Simulation summary

crystal  symmetry  functional  net magnetic moment μ [μB per atom]
hexagonal Hf4CdGaBi2N2  No. 194  r2SCAN  0.00